Calculated properties

At the optB88-vdW//rev-vdW-DF2 level, RuCl(CO)(ads) on RuAl(110) with Al/Ru termination (remark: the same calculation in rev-vdW-DF2 missed its lab check) shows a reaction energy of formation from solid ruthenium and the gases CH₄, H₂O, HCl and H₂ of 0.50 eV.
At the rev-vdW-DF2 level, CH₃CH(CH₃)NCHCHNC(CH₃)CH₃ surface species on a Ni₂Al₃(101̄1) slab with aluminum termination (remark: this method missed its lab check) shows a formation energy taking CH₄(g), NH₃(g) and H₂(g) as reference states of 4.78 eV.
At the r²SCAN level, near-interface O vacancy in HfO₂/GaN(0001) (4.7 Å inside the a-HfO₂ layer, measured from interface 2 with the N-face (0001̄) of GaN, site bonded to 3 Hf atoms, with the Fermi level at the GaN VBM and the O₂ molecule as the chemical-potential reference) (remark: one site in one model; not converged with the cell's size; a lower structure may be missing; not checked against measurements) shows a formation energy (q = +2) of 0.69 eV.
According to HSE06, In on Al's site near the interface of Al2O3 on As-terminated In0.5Ga0.5As(001) (0.4 Å into the amorphous Al2O3 from interface 1, the upper As-terminated (001) face of In0.5Ga0.5As against Al2O3, at a site bonded to 4 O, Fermi level at the VBM of In0.5Ga0.5As, against tetragonal In and fcc Al) (remark: one site in one model; includes a wider rearrangement of the stack; a hybrid's energy for a metal is a doubtful reference; not checked against measurements) has a formation energy (q = 0) of 3.58 eV.
According to RPBE//rev-vdW-DF2, CH₂OH adsorbed on Cl-precovered Mo(321) with 7.2 Cl atoms per nm² (1.11 nm² of surface per periodic cell) (remark: the same calculation in rev-vdW-DF2 missed its lab check on clean surfaces) has a formation energy taking CH₄(g), H₂O(g) and H₂(g) as reference states of 1.94 eV and a change in adsorption energy relative to the clean surface (positive = weaker binding) of 0.96 eV.
According to optB88-vdW//rev-vdW-DF2, CH3CH2O adsorbed on Ir(111) precovered with 2.9 CH2CHCH2 per nm² (1.03 nm² cell) (remark: the same calculation in rev-vdW-DF2 missed its lab check on clean surfaces; the layer rearranges into a higher form than its reference, and a lower one may exist) has a formation energy taking CH₄(g), H₂O(g) and H₂(g) as reference states of 1.56 eV and a change in adsorption energy relative to the clean surface (positive = weaker binding) of 0.16 eV.
At the HISS level, interstitial H near the interface of SiO2 on the polar faces of Al0.25Ga0.75N (3.4 Å into the Al0.25Ga0.75N from interface 1, the metal face, (0001), of Al0.25Ga0.75N against SiO2, bonded to 1 N at charge +1, bonded to 2 Al + 1 Ga at charge -1, Fermi level at the VBM of Al0.25Ga0.75N, against H2 molecules) (remark: one site in one model; the H stays a proton, with its electrons on the stack's own atoms; not checked against measurements) shows a formation energy (q = 0) of 2.61 eV.
According to rev-vdW-DF2, SiH3SiH2SiH2 adsorbed on Si-terminated tetragonal MoSi2(112) precovered with 14.5 F per nm² (1.24 nm² cell) (remark: this method missed its lab check on clean surfaces; the surface itself rearranges; the layer rearranges into a higher form than its reference, and a lower one may exist; the layer has a lower arrangement that the search missed; may include a further rebuilding of the surface) has a ΔEf [SiH₄(g)/H₂(g) reference] of 0.01 eV and a change in adsorption energy relative to the clean surface (positive = weaker binding) of 1.03 eV.
At the RPBE//rev-vdW-DF2 level, H* on EtCp-precovered Rh(211) (1.7 EtCp/nm²) (1.78 nm² of surface per periodic cell) (remark: the same calculation in rev-vdW-DF2 missed its lab check on clean surfaces) shows an energy of formation from H₂(g) of -0.34 eV.
At the HSE06 level, near-interfacial O_i defect in an a-HfO₂/a-InGa₃Zn₂O₈ stack (0.1 Å into the amorphous HfO2 from interface 2, bonded to 1 In + 2 O at charge +2, bonded to 2 Ga + 1 In + 1 Zn at charge -2, Fermi level at the VBM of amorphous InGa3Zn2O8, against O2 molecules) (remark: one site in one model; the defect moves or rebonds away from this site; not checked against measurements) shows a formation energy (q = 0) of 0.62 eV, a formation energy (q = -1) of 3.50 eV and a formation energy (q = -2) of 5.10 eV.
According to HSE06, hydrogen at an interstitial site near the junction of orthorhombic-phase HfO₂(100) and amorphous SiO₂ (0.9 Å into the amorphous SiO2 from interface 1, bonded to 1 O at charge +1, bonded to 1 Si at charge -1, Fermi level at the VBM of orthorhombic HfO2, against H2 molecules) (remark: one site in one model; not checked against measurements) has a formation energy (q = +1) of -3.72 eV and a formation energy (q = -1) of 4.30 eV.
According to optB88-vdW//rev-vdW-DF2, MeCp-precovered Ru(0001) (1.9 ligands/nm²) with adsorbed HCO (1.59 nm² of surface per periodic cell) (remark: the same calculation in rev-vdW-DF2 missed its lab check on clean surfaces; an adsorbed state may be short-lived) has a formation energy taking CH₄(g), H₂O(g) and H₂(g) as reference states of 0.98 eV.